At the PBEsol level, orthorhombic CHf3N2Nb (Imm2) shows an elastic Debye temperature θD of 447.0 K. According to LDA, a vanadium atom occupying a S lattice site in tetragonal magnesium sulphate (I-4) (1 in 4) has a net spin magnetic moment per cell of 1 Bohr magnetons and a maximum site-projected spin moment of 0.194 Bohr magnetons. At the r2SCAN level, a Cd atom occupying a Sb lattice site in tetragonal AgAu5Sb (P4/mmm) (1 in 4) shows a density of states within about 0.4 eV of the Fermi energy of 0.334 states/eV per atom. At the HSE06 level, triclinic As2CuMn2O8 (P-1) (remark: doubtful: it includes the strain energy of another functional's geometry) shows a formation energy from the elements of -1.50 eV atom⁻¹. At the r²SCAN+rVV10 level, the (10-10) face of rhombohedral F6NiPd (R-3) (5.7 Å film) (remark: doubtful: it includes the strain energy of another functional's geometry) shows a surface energy σ of 1.30 J/m². At the PET-MAD-S 1.6+D3(BJ) (machine-learned potential) level, MgBi2F12 (P-1) (remark: without LO-TO splitting) shows a highest Γ-point phonon frequency of 604 1/cm. At the PBEsol level, triclinic AuLa3S6 (P-1) shows a bulk modulus of 57 GPa. According to HSE06, a neutral Fe-on-Cu antisite defect in cubic CuFePt6 (Fm-3m) (32-atom cell, from the pure elements) (remark: not the ground state; doubtful: it includes the strain energy of another functional's geometry) has a defect formation energy of -1.50 eV.